Task: estimate the scalar-relativistic r²SCAN result for the Rb + Sb system (two neutral atoms in free space) (spin-polarized (unrestricted), lowest state found).
Answer: S² expectation value at an internuclear distance of 1.3 Å 0.00, S² expectation value at an internuclear distance of 1.4 Å 0.00, S² expectation value at an internuclear distance of 1.5 Å 0.00, S² expectation value at an internuclear distance of 1.6 Å 0.00, S² expectation value at an internuclear distance of 1.8 Å 0.00 and S² expectation value at an internuclear distance of 2 Å 0.00

Task: estimate the r²SCAN+rVV10 result for an unsupported w-ZnO(10-10) film (P6_3mc, 6 cation layers) (oxygen added in peroxide form, 1 O per side in a 34 Å² (2×1) cell) (remark: not checked against measurements).
Answer: mean bond length of peroxide O bound to 2 cations (at the surface) 1.94 Å and mean Bader charge of peroxide O bound to 2 cations (at the surface) -0.75 e

Task: estimate the rev-vdW-DF2 on r²SCAN+rVV10 geometries result for one Pt atom on free-standing monolayer 1H-MoS2 with a 21.8° tilt boundary of pentagons and heptagons, with Mo-Mo bonds (remark: not checked against measurements; leaving the opening costs more).
Answer: activation energy for penetration of the sheet from the site where it lands 1.63 eV

Task: estimate the r²SCAN result for indium-doped Hf0.5Zr0.5O2 in the polar Pca2_1 phase, In on 18.8% of cation sites with compensating V_O on 4.69% of O sites (fully relaxed Hf13Zr13In6O61 supercell, one special quasi-random structure) (remark: not checked against measurements; the polar phase is strongly distorted; a more distorted form of the stress-free polar phase is lower).
Answer: mean optical dielectric constant 4.76

Q: What does r²SCAN + Boltzmann transport with a constant mean free path give for pyrite-type NiAs2 (Pa-3) (r2SCAN structure) (remark: not checked against measurements)?
A: The transverse Lorentz-force magnetoresistance Δρ/ρ (mean over three axes, B × MFP = 100 T nm) is 2.9 %, the transverse Lorentz-force magnetoresistance Δρ/ρ (mean over three axes, B × MFP = 1000 T nm) is 120 %, the three-axis-averaged longitudinal orbital magnetoresistance at Bλ = 100 T·nm is 0.57 % and the three-axis-averaged longitudinal orbital magnetoresistance at Bλ = 1000 T·nm is 5.9 %.

Q: What does ωB97M-V/SMD//B3LYP-D4 give for the aqueous oxidation of the Si-H bond of Si(OH)-H on an edge of a ten-atom cage cut from silicon and capped with H, as on a (100) face (a cluster model of silicon) by peracetic acid (3 extra explicit H2O, [etchant] = 1 M, multistep oxidation pathway) (remark: this method missed its lab check; the change with temperature is unreliable)?
A: The activation free energy at 80 °C (largest rise from the reactants or any earlier minimum) is 107.3 kJ/mol and the log10(k_Eyring/s⁻¹) per bond at 80 °C with 1 mol/L etchant is -3.0.

Task: estimate the B2GP-PLYP-D3(BJ)//ωB97X-D3(BJ) result for the gas-phase dissociative ionization e⁻ + WO2H(OiPr) → WO2H + OiPr⁺ (rearranged) + 2 e⁻ (remark: not checked against measurements).
Answer: thermodynamic energy threshold E_thr at 0 K 10.90 eV

Task: estimate the HSE result for the V_In-V_O associate in bixbyite diindium trioxide (charge 0, spin 1/2, on the In site with 6 O at a mean 2.19 Å, about C1 symmetry, nucleus: In with 6 O at 2.09 to 2.22 Å, 2.17 Å from the atom with the most spin) (remark: this charge is never the stable one; the isotropic part lacks core polarization).
Answer: Fermi contact hyperfine parameter a of ¹¹⁵In -105 MHz and ¹¹⁵In dipolar hyperfine coupling T (A∥ = A_iso + 2T) -2.97 MHz

Q: What does GGA-PBEsol give for the point defect Re_Si in diamond cubic elemental silicon (Fd-3m) (charge state -1) (remark: from a small supercell, whose images affect the defect strongly)?
A: The isotropic on-site force constant of Re is 21.6 eV/Å².

Task: estimate the RPBE result for L12 ScPd3 (Pm-3m) (remark: not checked against measurements).
Answer: ρλ at constant λ 12.4 ×10⁻¹⁶ Ω m²

Q: What does transition-state theory on rev-vdW-DF2//r²SCAN+rVV10 (no better than guessing on published processes) give for the initial uptake of MoCl5 after the inhibitor 3-hexyne (100 Pa; a full layer wherever it stays) on bare Cu(111) versus amorphous SiO2 with 4.1 OH per nm² (precursor at 10 Pa) (remark: this method missed its lab check on sticking probabilities; first steps on ideal surfaces, not a film's selectivity; one patch of a glass that a learned potential made; the limits are for a further step that takes 1 s or no time; the slab has a lower form; this approach missed its lab check on selectivity; uptake on Cu(111) is rough; uptake on SiO2 may be too low)?
A: The lower limit of log10 r_uptake(Cu(111)) − log10 r_uptake(SiO2) at 250 °C is 0.1 and the maximum log10 ratio of uptake rates, Cu(111) over SiO2, at 250 °C (upper bound) is 2.0.

Task: estimate the r²SCAN result for an O atom (bonded to 1 In, 1 Ga and 2 Zn; 3.15 Å from the defect) at interstitial H (charge +1; as a hydroxyl; nearest metals In at 2.6 Å, In at 2.6 Å, Zn at 2.8 Å, Ga at 3.0 Å and Ga at 3.0 Å) in a-InGaZnO4 (low density, 5.53 g/cc) (remark: not checked against measurements; a learned potential made the glass; without the cell's charged background, about 0.2 eV higher per unit of positive charge; with the core hole its sign may differ).
Answer: O 1s binding energy shift in the initial-state approximation, relative to the O mean in the pristine film 0.44 eV and initial-state ΔBE(O 1s) vs. the same atom without the defect 0.36 eV

Task: estimate the r²SCAN result for sulfur interstitial migration in monoclinic hafnium zirconate (Pc) (an ordered alloy, path: the lowest for long-range travel along one line, charge +2) (remark: a rival form or path lies close; not checked against measurements).
Answer: migration energy Em at ΔV/V0 = -1.5% (hydrostatic) 1.544 eV, migration energy Em at ΔV/V0 = +1.5% (hydrostatic) 1.244 eV, migration energy at -2% biaxial strain in the (001) plane 1.898 eV, migration energy at +2% biaxial strain in the (001) plane 0.821 eV, diffusion barrier under uniaxial [100] loading, strain -1% 1.516 eV and diffusion barrier under uniaxial [100] loading, strain +1% 1.256 eV

Task: estimate the HSE06 on r²SCAN geometries result for an O atom (bonded to 2 In and 2 Zn at 1.98 to 2.21 Å) in amorphous mixed oxide of indium, gallium and zinc in the atomic proportions 2:1:3 (pristine structure from quench run 1) (remark: such values missed their lab check; a learned potential made the glass).
Answer: ¹⁷O C_Q 2.16 MHz

Task: estimate the DD-RSH-CAM result for interstitial Li in zinc-blende InP (F-43m) (remark: a lower state may be missing; this method missed its lab check).
Answer: maximum stable charge state 1 e and minimum stable charge state 0.00 e

Q: What does RPBE//rev-vdW-DF2 give for the reaction AlCl2F* → AlClF* + Cl* on Al/Ir-terminated IrAl(110) (remark: this method puts whole depositions too far uphill)?
A: The energy change of the surface reaction, each species adsorbed on its own is 0.06 eV.

Q: What does PBEsol (partly with r²SCAN force constants) + T-matrix and Boltzmann transport give for the point defect F_i in cubic boron nitride (F-43m) (+1 charge state, 1 × 10²⁰ defects per cm³, excluding phonon scattering by free carriers) (remark: the same calculation in r2SCAN missed its lab check on dopants that give free carriers; the defect's scattering is probably a little low; from a small supercell, whose images affect the defect strongly)?
A: The ⟨τph-def⁻¹⟩ at 3 THz (IFC perturbation only) is 0.055 ns⁻¹, the ⟨τph-def⁻¹⟩ at 4 THz (IFC perturbation only) is 0.19 ns⁻¹, the ⟨τph-def⁻¹⟩ at 6 THz (IFC perturbation only) is 1.3 ns⁻¹, the ⟨τph-def⁻¹⟩ at 8 THz (IFC perturbation only) is 7.3 ns⁻¹, the ⟨τph-def⁻¹⟩ at 12 THz (IFC perturbation only) is 90 ns⁻¹ and the ⟨τph-def⁻¹⟩ at 16 THz (IFC perturbation only) is 89 ns⁻¹.

Q: What does rev-vdW-DF2 give for an adsorbed NO layer on Mo–N-terminated β-phase Mo2N(001) (lateral cell area: 1.08 nm²) (remark: not checked against measurements)?
A: The ΔE_ads per adsorbate (mean, 0.9 nm^-2, negative = exothermic) is -3.77 eV, the ΔE_ads per adsorbate (mean, 1.9 nm^-2, negative = exothermic) is -3.75 eV, the ΔE_ads per adsorbate (mean, 2.8 nm^-2, negative = exothermic) is -3.65 eV, the ΔE_ads per adsorbate (mean, 5.6 nm^-2, negative = exothermic) is -3.26 eV, the ΔE_ads per adsorbate (mean, 10.2 nm^-2, negative = exothermic) is -2.65 eV and the ΔE_ads per adsorbate (mean, 11.1 nm^-2, negative = exothermic) is -2.60 eV.

Task: estimate the rev-vdW-DF2 result for MoO2Cl2(ads) → MoO2Cl(ads) + Cl(ads) on Si-terminated Mo3Si(110) (remark: this method puts whole depositions too far uphill).
Answer: energy change of the surface reaction, each species adsorbed on its own -0.13 eV

Q: What does B3LYP-D4/C-PCM give for the first intermediate in the aqueous cleavage of the Si-O bond of Si(OSiH3)3-OH (a cluster model of SiO2) by HF2⁻ with NH4⁺ (3 further explicit waters, etchant at 1 mol/L, its parts already together, associative path; at this point: adduct)?
A: The silicon–oxygen separation along the bond to the leaving group is 1.674 Å, the new Si–F bond length is 1.751 Å and the ∠(new ligand–central atom–leaving group) is 89 deg.

Task: estimate the r²SCAN result for interstitial N at the coincidence interface of Al3Sc(111) with N-terminated WC-type TaN(0001) (one solute atom per 0.87 nm², matched at 1:4 surface cells, rotated by 0°, TaN strained by -1.6% and -1.6%) (remark: not checked against measurements; an idealized interface, with no sites tried inside the TaN; the conductor would break within itself first; the fracture surfaces are metastable).
Answer: interstitial-solute segregation energy to the TaN fracture surface from bulk Al3Sc (negative for favorable segregation) 1.33 eV

Task: estimate the scalar-relativistic CCSD(T) result for the Nb + Ta system (two neutral atoms in free space) (collision: head-on, energy: CM frame, electronic state: lowest found) (remark: not checked against measurements; lacks spin-orbit coupling, which matters here).
Answer: r_min at 1 eV 1.688 Å, r_min at 3 eV 1.640 Å, r_min at 10 eV 1.527 Å, r_min at 30 eV 1.367 Å and r_min at 100 eV 1.146 Å

Q: What does r²SCAN + Boltzmann transport with a constant mean free path give for hexagonal Lu5Si3C (P63/mcm) (geometry optimized at the r²SCAN level) (remark: not checked against measurements)?
A: The transverse Lorentz-force magnetoresistance Δρ/ρ (mean over three axes, B × MFP = 100 T nm) is 2.2 %, the transverse Lorentz-force magnetoresistance Δρ/ρ (mean over three axes, B × MFP = 1000 T nm) is 44 %, the three-axis-averaged longitudinal orbital magnetoresistance at Bλ = 100 T·nm is 1.1 % and the three-axis-averaged longitudinal orbital magnetoresistance at Bλ = 1000 T·nm is 17 %.

Q: What does r²SCAN give for calcium- and zirconium-codoped wurtzite GaN, with 16.7% and 16.7% of cation sites occupied, respectively (σ = 0, Ga32Ca8Zr8N48 SQS (one configuration), homogeneous P reversal, wurtzite → h-BN-like → inverted wurtzite) (remark: the same calculation in r2SCAN+rVV10 missed its lab check; real films switch at far lower fields)?
A: The intrinsic switching field from the maximum slope of the energy path, forward is 22.2 MV/cm and the intrinsic coercive field from the maximum slope of the switching path, backward is 22.7 MV/cm.